Simulation summary

Compound & System & Theory & Remark & Gibbs energy of the product complex relative to the separated reactants (25 °C) [kJ/mol] \\
\hline
H₃O⁺-promoted hydrolysis of the Si–N bond of the Si3N4 model cluster SiF₃-N(SiH₃)₂ in water & microsolvated with 1 extra H2O, 1 mol·L⁻¹ etchant, associative (via adduct) & ωB97M-V/C-PCM//B3LYP-D4 & this method missed its lab check; with so few waters the separated reactants lie too high, so the etchant seems too reactive & -19.3 \\
aqueous cleavage of the Si-P bond in SiH₂(OH)-PH₂ (cluster model of phosphorus-doped silicon) by NH₂O⁻ & plus 3 explicit H2O, etchant conc. 1 M, proceeding associatively & ωB97M-V/SMD//B3LYP-D4 & this method missed its lab check & -81.5 \\
hydrated F⁻ cleaving the SiH₂-SiH₂ Si-Si bond of ring SiH₂(SiH₂)₅, a cluster model of amorphous silicon & plus 3 explicit H2O, etchant conc. 1 M, proceeding associatively & LC-ωPBE-D3(BJ)/SMD//B3LYP-D4 & this method missed its lab check & -11.4 \\
the aqueous cleavage of the Si-O bond of Si(OH)3-OAs(OH)2 (a cluster model of arsenic-doped oxide) by two HF & 3 further explicit waters, etchant at 1 mol/L, its parts already together, associative path & PBE0-D3(BJ)/SMD//B3LYP-D4 & this method missed its lab check & -4.8 \\
wet-etch reaction in which aqueous OH⁻ breaks the Si-Si bond of silicon modeled as a SiH(SiH₃)₂-SiH₃ cluster & microsolvated with 1 extra H2O, 1 mol·L⁻¹ etchant, associative (via adduct) & PBE0-D3(BJ)/SMD//B3LYP-D4 & this method missed its lab check; with so few waters the separated reactants lie too high, so the etchant seems too reactive & -49.5 \\
GaF₂(H₂O)–OGa(OH)₂(H₂O) + H2O (aqueous Ga–O cleavage, Ga₂O₃ cluster model) & neat H₂O, hydrolytic route, 3 added explicit H₂O & ωB97M-V/C-PCM//B3LYP-D4 & this method missed its lab check; includes the metal's uptake of water; the metal may hold too few waters; forms with a further bridge, which can be much lower, were left out & -24.6 \\
wet-etch reaction in which aqueous HF₂⁻ breaks the Si-Si bond of silicon modeled as a Si(OH)₃-SiH(SiH₃)₂ cluster & plus 3 explicit H2O, etchant conc. 1 M, proceeding associatively & ωB97M-V/C-PCM//B3LYP-D4 & this method missed its lab check & -102.0 \\
aqueous Si-N scission with the HF/H₃O⁺ pair as the etchant (SiF₃-N(CH₃)₂ cluster for SiCN) & associative reaction path, 1 M etchant as a preformed complex, 3 added explicit waters & PBE0-D3(BJ)/SMD//B3LYP-D4 & this method missed its lab check & -113.8 \\
reaction of the H₂PO₄⁻ anion with WO₂(OH)–OWO₂OH (model compound for WO₃) that cleaves the W–O linkage in water & 3 extra explicit H2O, [etchant] = 1 M, incoming ligand coordinates to the metal first & r2SCAN-D4/SMD//B3LYP-D4 & this method missed its lab check; includes the metal's uptake of water; the metal may hold too few waters; forms with a further bridge, which can be much lower, were left out & -61.4 \\
Ge–O bond cleavage in Ge(OH)₃-OSiH₃ (a cluster model of SiGe oxide) by HF in aqueous solution & plus 6 explicit H2O, etchant conc. 1 M, proceeding associatively & LC-ωPBE-D3(BJ)/SMD//B3LYP-D4 & this method missed its lab check & 29.1 \\
Si–O bond cleavage in Si(OH)₃-OSi(OH)₂F (a cluster model of SiO₂) by HF in aqueous solution & plus 3 explicit H2O, etchant conc. 1 M, proceeding associatively & LC-ωPBE-D3(BJ)/SMD//B3LYP-D4 & this method missed its lab check & 12.0 \\
the aqueous cleavage of the Al-O bond of Al(OH)2(H2O)-OSi(OH)3 (a cluster model of a silicate of Al) by HF with H3O⁺ & 3 further explicit waters, etchant at 1 mol/L, its parts already together, a path on which the metal first binds the new group & LC-ωPBE-D3(BJ)/SMD//B3LYP-D4 & this method missed its lab check; includes the metal's uptake of water; the metal may hold too few waters; forms with a further bridge, which can be much lower, were left out & -68.8 \\
F⁻-mediated splitting of SiH₂(GeH₃)-GeH₃ (SiGe model cluster) at its Si–Ge bond under aqueous conditions & plus 2 explicit H2O, etchant conc. 1 M, proceeding associatively & DLPNO-CCSD(T)/CBS//B3LYP-D4 plus ωB97M-V/SMD solvation & this method missed its lab check & -20.6 \\
aqueous Si-O scission with the H₃PO₄/H₃O⁺ pair as the etchant (Si(OSiH₃)F₂-OSiH₃ cluster for SiO₂) & associative reaction path, 1 M etchant as a preformed complex, 3 added explicit waters & r2SCAN-D4/SMD//B3LYP-D4 & this method missed its lab check & 47.4 \\
water-induced Si-C bond scission in the SiF₃-CH₂SiH₃ cluster model of SiC or SiCO in aqueous solution & 3 additional explicit water molecules, pure water, associative mechanism & DLPNO-CCSD(T)/CBS//B3LYP-D4 plus ωB97M-V/SMD solvation & this method missed its lab check & -53.7 \\
Si–O bond cleavage in Si(OH)₂F-OSiH₃ (a cluster model of SiO₂) by H₃PO₄ in aqueous solution & no further explicit waters, etchant at 1 mol/L, associative path & LC-ωPBE-D3(BJ)/SMD//B3LYP-D4 & this method missed its lab check & 31.7 \\